Simulation summary

Calculations on an O atom (neighbours Ga at 1.80 Å (which has 3 O), Zn at 1.94 Å (5 O), In at 2.11 Å (6 O); 2.75 Å from the defect) at an O vacancy (charge +1; the missing O was bonded to 1 In, 1 Ga and 2 Zn; nearest metals Ga at 1.8 Å, Zn at 2.1 Å, In at 2.3 Å, Zn at 2.7 Å and Ga at 3.5 Å) in amorphous InGaZnO4 (cooled at 270 K/ps) with LAK on r2SCAN geometries (remark: not checked against measurements; a learned potential made the glass; it may ionize in a larger cell; this form is never the stable one in HSE06) yield an isotropic hyperfine interaction constant of the ¹⁷O nucleus of -48.3 MHz, a ¹⁷O hyperfine tensor eigenvalue closest to zero of -33.9 MHz, a principal value of A(¹⁷O) with the second-largest magnitude of -34.2 MHz and a ¹⁷O hyperfine coupling Azz (largest-magnitude principal value) of -76.8 MHz. With HSE06 on r2SCAN geometries, we obtain for an O atom (neighbours Ga at 1.87 Å (which has 4 O), Ga at 1.91 Å (4 O), Ga at 1.98 Å (4 O); H at 2.28 Å; 2.28 Å from the defect) at interstitial H (charge 0; as H on metal; nearest metals Ga at 2.1 Å, Ga at 2.5 Å, In at 2.5 Å, Ga at 2.6 Å and Ga at 3.1 Å) in amorphous InGaO_x (In/Ga = 1/2) (remark: a learned potential made the glass; this form is never the stable one in HSE06) an isotropic hyperfine interaction constant of the ¹⁷O nucleus of -33.5 MHz, a ¹⁷O hyperfine tensor eigenvalue closest to zero of -21.3 MHz, a principal value of A(¹⁷O) with the second-largest magnitude of -21.6 MHz and a ¹⁷O hyperfine coupling Azz (largest-magnitude principal value) of -57.5 MHz. Calculations on an O atom (neighbours Ga at 1.84 Å (which has 4 O), Zn at 1.86 Å (3 O), Zn at 1.87 Å (4 O); 2.8 Å from the defect) at interstitial H (charge 0; as H on metal; nearest metals Zn at 1.8 Å, Zn at 1.9 Å, Zn at 3.0 Å, Ga at 3.2 Å and Zn at 3.3 Å) in amorphous GaZnO_x (Ga/Zn = 1/1) with HSE06 on r2SCAN geometries (remark: a learned potential made the glass; the structure isn't a minimum in HSE06; this form is never the stable one in HSE06) yield an isotropic hyperfine interaction constant of the ¹⁷O nucleus of -10.9 MHz, a ¹⁷O hyperfine tensor eigenvalue closest to zero of 4.3 MHz, a principal value of A(¹⁷O) with the second-largest magnitude of 4.4 MHz and a ¹⁷O hyperfine coupling Azz (largest-magnitude principal value) of -41.4 MHz. With r2SCAN, we obtain for an O atom (neighbours Ga at 1.88 Å (which has 5 O), Ga at 1.91 Å (6 O), Ga at 1.94 Å (4 O); 2.69 Å from the defect) at an O vacancy (charge +1; the missing O was bonded to 3 Ga; nearest metals Ga at 1.7 Å, Ga at 1.7 Å, Ga at 2.5 Å, Ga at 3.1 Å and Ga at 3.1 Å) in amorphous Ga2O3 (a-Ga2O3) (remark: not checked against measurements; a learned potential made the glass; this form is never the stable one in HSE06) an isotropic hyperfine interaction constant of the ¹⁷O nucleus of -111 MHz, a ¹⁷O hyperfine tensor eigenvalue closest to zero of -92.0 MHz, a principal value of A(¹⁷O) with the second-largest magnitude of -93.0 MHz and a ¹⁷O hyperfine coupling Azz (largest-magnitude principal value) of -148 MHz.